First-principles data

When the band of the symmetric N-C stretch of CH3 bonded to N (the lower in wavenumber of 2 such; one mode per cell) at the reacting site after the step Hf(NMe2)4 → Hf(NMe2)3* + NMe2* on unpassivated Ge(100) reconstructed into asymmetric dimers with p(2×2) periodicity (1.3 nm² cell) is calculated with rev-vdW-DF2 (remark: the product may have lower forms), the average bond length for the stretching mode is 1.477 Å. We ran DD-r²SCAN on the point defect Pt_{Mg} in MgO (net spin 1 μB at charge -1 and 0 μB at charge -2) and found that its (-1/-2) double acceptor level above the valence band is 6.69 eV and its (-1/-2) double acceptor level below the conduction band is 1.94 eV. We ran LAK with a full core hole on r²SCAN geometries on the mean spectrum of 8 random O atoms in amorphous InGaZnO4 with a low mass density of 5.24 g cm⁻³ (defect-free, quenched sample 5, 1 eV broadening, energy scale calibrated to ZnO's measured peak) (remark: not checked against measurements; a learned potential made the glass) and found that its cross-section at the top of the only O K-edge NEXAFS peak is 0.92 Mb. We ran harmonic transition-state theory on r²SCAN+rVV10//rev-vdW-DF2 on the reaction MoBr4* → MoBr3* + Br* on Si-terminated tetragonal MoSi2(112) precovered with 7.3 H per nm² (1.24 nm² cell) (remark: the same calculation in rev-vdW-DF2 missed its lab check on clean surfaces' barriers; the surface itself rearranges; the layer rearranges into a higher form than its reference, and a lower one may exist; may be too fast, as any rise to the separated fragments isn't counted) and found that its log10(k1/s⁻¹), forward step, T = 200 °C is 11.8, its log10(k1/s⁻¹), forward step, T = 300 °C is 11.9, its log10(k1/s⁻¹), forward step, T = 400 °C is 12.0 and its log10(reaction probability per collision from the gas) at 300 °C, site blocking by the layer ignored is 0.0. We ran LAK on r²SCAN geometries on P63mc ZnO containing 2.6×10²¹ cm⁻³ of Mo_Zn substitutional defects (6.25% of Zn sites) (periodic array of neutral dopants, at the undoped r2SCAN lattice, site symmetry m, no spin-orbit coupling) (remark: not checked against measurements; another form is close in energy, and other methods may prefer it) and found that its doping-induced valence band edge shift (aligned at the host cores) is -0.036 eV, its unfolded weight at the valence band edge Ev is 67 %, its VBM weight on Mo is 0.4 %, its energy of the minority-spin valence band edge relative to the majority-spin edge is 0.013 eV, its ΔEC on doping (host-core aligned) is -0.052 eV and its spectral weight retained by the conduction band edge is 75 %. We ran ωB97M-V/SMD//B3LYP-D4 with no outer waters on [Ga(C4H13N3)(H2O)3]³⁺(aq) (octahedral, singlet, ligand bound by 3 amine N; ligand, in any protonation state: diethylenetriamine) and found that its IAO-derived charge on the gallium atom is 1.28 e, its intrinsic atomic orbital charge on the diethylenetriamine ligand is 0.99 e, its average net charge per water ligand from IAO population analysis is 0.24 e and its IAO partial charge of the most positively charged hydrogen atom is 0.454 e. When the second intermediate in the aqueous cleavage of the B-O bond of B(OH)2-OSi(OH)3 (a cluster model of borosilicate glass) by OH⁻ (2 further explicit waters, etchant at 1 mol/L, associative path; at this point: adduct) is calculated with ωB97M-V/SMD//B3LYP-D4, the Wiberg bond index of the B–O bond to the leaving group is 0.75, the IAO partial charge of the central B is 0.88 e and the q_IAO(leaving O) is -0.93 e. We ran r²SCAN with half a core hole on an O atom (neighbours Ga at 1.90 Å (which has 4 O), Zn at 1.99 Å (4 O), Zn at 2.00 Å (5 O), In at 2.19 Å (5 O)) in In-Ga-Zn oxide (amorphous, 1:2:1 metal atomic ratio) (defect-free, quenched sample 5, rearranged to a lower form, 1 eV broadening, energy scale calibrated to ZnO's measured peak) (remark: such values missed their lab check; a learned potential made the glass) and found that its onset energy of the oxygen K-edge NEXAFS spectrum at the 0.25 Mb level is 532.17 eV, its center of gravity of the O K-edge absorption from 528 to 548 eV is 539.21 eV, its E_peak (O K-edge XAS, peak 1 of 3) is 535.4 eV, its O K-edge XAS peak position (peak 2 of 3) is 541.4 eV and its O K-edge absorption peak energy (3rd of 3 peaks) is 546.1 eV. We ran r²SCAN+rVV10 on wurtzite AlN co-doped with Li (16.7% of cation sites) and P (16.7% of cation sites) (stress-free, one quasi-random Al32Li8P8N48 cell, lowest unconstrained path found for polarization reversal in 48 formula units) (remark: the saddle is unconfirmed) and found that its transition-state volume per cation is 20.47 Å3, its c/a ratio at the transition state is 1.586 and its calculated band-gap energy (at the transition state) is 1.50 eV. We ran HSE06 on r²SCAN geometries on a Zn atom (bonded to 4 O; 2.88 Å from the defect) at interstitial H (charge -1; as H on metal; nearest metals Zn at 1.7 Å, Ga at 1.9 Å, Zn at 2.1 Å, Ga at 2.4 Å and Zn at 2.9 Å) in In-Ga-Zn oxide (amorphous, 1:3:6 metal atomic ratio) (remark: such values missed their lab check; a learned potential made the glass; usually not the lowest form at this charge) and found that its ⁶⁷Zn quadrupole coupling C_Q (eQV_zz/h) is -16.6 MHz. When the Ca_{Ga}–Si_{Ga} pair in GaN (net spin 1 μB at charge +1 and 0 μB at charge 0) is calculated with HSE06, the (+1/0) donor level above the valence band is 0.22 eV and the (+1/0) donor level below the conduction band is 2.99 eV. When the aqueous cleavage of the Si-Si bond of Si(OH)3-Si(GeH3)3 (a cluster model of SiGe) by OH⁻ (3 further explicit waters, etchant at 1 mol/L, associative path) is calculated with ωB97M-V/SMD//B3LYP-D4 (remark: this method missed its lab check), the activation free energy at 25 °C (largest rise from the reactants or any earlier minimum) is 54.4 kJ mol⁻¹, the log₁₀(k_TST/s⁻¹) per bond (25 °C, [etchant] = 1 M) is 3.3 and the log_10 of the second-order transition-state theory rate constant per bond in M⁻¹ s⁻¹ (25 °C, dilute limit) is 6.5. When an O vacancy (charge -1; spin moment 1 μB; 2.5 Å into the monoclinic HfO2 from the interface; nearest its centre are Hf at 1.9 Å, Hf at 2.1 Å and Hf at 2.2 Å) in a stack of (001)-oriented monoclinic HfO2 on amorphous SiO2 is calculated with PBEsol on HSE06 geometries (remark: atoms' shifts narrowly missed their lab check; one small model of the interface), the defect-induced Hf 4f BE shift in the initial-state approximation (one atom, 1.9 Å from the defect center) is -0.74 eV, the defect-induced Hf 4f BE shift in the initial-state approximation (one atom, 2.1 Å from the defect center) is -0.71 eV, the defect-induced Hf 4f BE shift in the initial-state approximation (one atom, 2.2 Å from the defect center) is -0.63 eV, the defect-induced Hf 4f BE shift in the initial-state approximation (one atom, 2.3 Å from the defect center) is -0.34 eV, the defect-induced O 1s BE shift in the initial-state approximation (one atom, 2.5 Å from the defect center) is -0.14 eV and the defect-induced ΔEB(O 1s) (initial state, averaged over 2 atoms 2.6 Å from the defect center, lower of 2 distinct values there) is -0.19 eV. When Ti_Sc substitutional defect at the coincidence-site interface of Al3Sc(111) and TiN(111), the latter N-terminated (one solute atom per 0.87 nm², matched at 1:4 surface cells, rotated by 0°, TiN strained by -3.4% and -3.4%) is calculated with r²SCAN (remark: this method missed its lab check; an idealized interface, with no sites tried inside the TiN; the conductor would break within itself first), the Rice-Wang change in cleavage work per impurity atom (negative when embrittling), impurity left on the TiN side of the cleaved interface is -2.08 eV and the change in ideal work of separation per unit area on solute segregation, solute remaining on the TiN surface is -0.38 J/m². We ran GGA-PBEsol on an uncharged 180° domain wall in an SnS-type monolayer of Sn2SeTe (Sn and Se above, Sn and Te below) (started on a row with a lower metal, two walls per 6 cells) (remark: not checked against measurements; the wall may be at a saddle, and functionals differ widely) and found that its domain wall formation energy (< 0 when stripe domains are lower in energy) is 7.99 meV/Å and its maximum polar displacement within a domain as a fraction of the single-domain value is 0.62. We ran r²SCAN+rVV10 on the etch reaction InF3(s) + 2 Htfac(g) → InF(tfac)2(g) + 2 HF(g) (tfac = trifluoroacetylacetonate) of bulk InF3 in R-3c and found that its overall reaction energy per removed atom is 2.35 eV. When the aqueous conversion of [VF4(OH)(H2O)]⁻ (octahedral, doublet) to [VF4(OH)]⁻ (trigonal bipyramidal, doublet) (balanced by liquid water) is calculated with PBE0-D3(BJ)/SMD//B3LYP-D4 with no outer waters (remark: not checked against measurements), the standard Gibbs free energy change at 25 °C is -4.4 kJ mol⁻¹. We ran HISS on O-site N near the a-HfO2/a-InGaZn4O7 interface (0.7 Å into the amorphous HfO2 from interface 2, at a site bonded to 3 Hf) (remark: one site in one model; a metastable level in HSE06; includes a wider rearrangement of the stack; not converged with the cell's size; its depth differs with its charge; the same calculation in HSE06 missed its lab check) and found that its (+3/+2) charge transition level above the VBM of amorphous InGaZn4O7 is 2.51 eV. When Cu-substituted TiSi(210) (one Si replaced in the terminating Si/Ti plane) (axes b < c < a) is calculated with rev-vdW-DF2 (remark: this method missed its lab check on pure metals), the Cu-for-Si substitution energy vs. solid copper and silicon is 2.00 eV and the impurity segregation energy, E(this site) − E(same site type 5.0 Å deep) is 0.67 eV. When an ordered monolayer of the carboxylic acid C5H10O2 (R-COOH → RCOO* + H*, R = butyl, H* on a surface anion) on uncovered β-Ga2O3 (010) surface (1.46 molecules per nm², 1 per cell) is calculated with BEEF-vdW on rev-vdW-DF2 geometries (remark: not checked against measurements; the uncoated surface has a lower, rebuilt form), the ΔE_rxn per molecule (vs uncoated surface + gas, negative if favourable) is -3.03 eV. When the hcp Ru (20-21)[1-210] symmetrical tilt grain boundary containing S (substituting for Ru, 4.18 solute atoms per nm²) is calculated with r²SCAN + Landauer transport (remark: this method missed its lab check on pure metals' clean boundaries; may not be converged), the impurity-induced excess boundary resistance (resistance × area) is 0.233 fΩ m², the specific resistance (resistance × area) is 0.699 fΩ m², the average electron reflection coefficient is 51.2 % and the Landauer conductance per unit area is 0.7327 ×10¹⁵ S/m². We ran ωB97M-V/SMD//B3LYP-D4 on scission of the Sn-O linkage in Sn(OH)3-OGa(OH)2(H2O), a cluster model for an oxide containing In, Ga, Zn or Sn such as IGZO or ITO, by HF in water (3 further explicit waters, etchant at 1 mol/L, a path on which the metal first binds the new group) (remark: this method missed its lab check; includes the metal's uptake of water; the metal may hold too few waters; forms with a further bridge, which can be much lower, were left out) and found that its ΔEel(separated reactants → reactant complex) is -155.6 kJ mol⁻¹, its electronic energy ΔE of transition state 1 (hydrogen transfer and Sn–F bond formation) referenced to the free reactants is -112.1 kJ mol⁻¹ and its relative electronic energy of transition state 2 (Sn-O scission and H transfer, separated reactants as zero) is -126.6 kJ mol⁻¹. When the Mg_{In}–P_{In} pair in InP (charge -1, C1 symmetry, local vibrational mode: the 3rd highest of 14 found about its light atoms) is calculated with HSE06 at r²SCAN's lattice (remark: further local modes may be missing), the harmonic vibrational frequency (64-site supercell, single k-point) is 372 cm-1. We ran r²SCAN with half a core hole on an O atom (neighbours Zn at 1.92 Å (which has 4 O), Zn at 1.97 Å (4 O), Ga at 1.99 Å (5 O), Zn at 2.08 Å (4 O)) in amorphous Ga-Zn-O with Ga:Zn = 1:5 (defect-free, quenched sample 1, 1 eV broadening, energy scale calibrated to ZnO's measured peak) (remark: such values missed their lab check; a learned potential made the glass) and found that its position of the 5th of 5 absorption peaks at the O K edge is 546.4 eV. We ran RPBE//rev-vdW-DF2 on HCOOH* → HCO* + OH* on iridium(111) with a preadsorbed acac layer of 3.1 acac per nm² (1.61 nm² cell, acac: acetylacetonate) (remark: the layer rearranges into a lower form than its reference; the layer has a lower arrangement that the search missed; counts from the reactant's rearranged layer; the top may be too high, as its layer is in a higher form than the reactant's; the search may have missed a lower arrangement of the layer) and found that its reaction barrier measured from the adsorbed reactant is 2.30 eV. We ran rev-vdW-DF2 on the decomposition of surface-bound SiCl4 to surface-bound SiCl3 and Cl on Si-terminated MnP-type RhSi(011) (b < a < c) bearing a F precoverage of 10.1 per nm² (1.58 nm² cell) (remark: this method missed its lab check on clean surfaces' barriers; the layer has a lower arrangement that the search missed; the saddle has no imaginary mode on a rigid slab; the surface itself rearranges; counts from the reactant's rearranged layer; the top may be too high, as its layer is in a higher form than the reactant's; may include a further rebuilding of the surface; the saddle is mainly another motion than the bond's breaking) and found that its ETS relative to the gas-phase reactant is 1.67 eV and its ETS(covered) − ETS(clean), both relative to the gas phase is 1.22 eV. When the reaction Mo((CH3)3CN)2Cl2* → Mo((CH3)3CN)Cl2* + (CH3)3CN* on Mo(110) precovered with 3.4 C2H5 per nm² (1.75 nm² cell) is calculated with RPBE//rev-vdW-DF2, the ETS relative to the gas-phase reactant is 1.23 eV and the ETS(covered) − ETS(clean), both relative to the gas phase is 2.79 eV. We ran transition-state theory on r²SCAN+rVV10 on the reaction Si-O + HCl → Si-Cl + H-O of one molecule with one Si-O bond in a-SiOₓ (x = 1.75, Si40O70 model) (at one 1.63 Å bond picked as typical, with the attacked Si bonded to 4 O, and the leaving O to 2 Si at an angle of 137° to the bond) (remark: not checked against measurements; the glass is a bond-switching model; rough, as the saddle's unstable mode wasn't resolved; no tunnelling or back reaction) and found that its log10 of the pre-exponential factor in s⁻¹ at 900 °C, including the zero-point contribution is 11.4. When interstitial H near the interface of pseudomorphic In0.5Ga0.5As on InP(001) (1.1 Å into the InP from interface 1, bonded to 1 P at charge +1, bonded to 2 In at charge -1) is calculated with r²SCAN (remark: one site in one model; one charge is only metastable; its depth differs with its charge; the same calculation in HSE06 missed its lab check), the Et − Ev (+1/0), In0.5Ga0.5As is 0.84 eV and the Et − Ev (+1/-1), In0.5Ga0.5As is 0.56 eV. When interstitial Sb in amorphous Ru50Zr50 (relaxed from the largest voids, mean over sites) is calculated with r²SCAN (remark: a learned potential made the glass), the Bader charge of Sb at the saddle point of the lowest-barrier hop is -0.99 e, the V_Bader(Sb) at the lowest-barrier saddle point is 26.3 Å3, the atomic magnetic moment of Sb at the saddle of the minimum-barrier hop is 0 μ_B and the distance from Sb to its nearest atom at the easiest hop's saddle is 2.65 Å. When off-center N on Si's site in Rh2Si in Pnma is calculated with RPBE (remark: not checked against measurements), the relative formation energy of N (most stable site = 0) under extreme Si-rich conditions, at which a native defect forms at no energy cost is 2.09 eV and the formation energy above that of the most favorable N site, for chemical potentials at the middle of their allowed range is 0.14 eV. We ran ωB97M-V//ωB97X-D3(BJ) on gaseous V(NHMe)4 (name: tetrakis(methylamido)vanadium) (remark: not checked against measurements; far from the other functionals) and found that its vertical detachment energy of the anion is 1.27 eV.